First-principles data

Formula  Space group  Case  Theory  Remark  top zone-centre optical mode [cm-1]
ScBiS<sub>3</sub>  R3c  -0.8% uniaxial strain along [1-100]  r2SCAN  without LO-TO splitting  342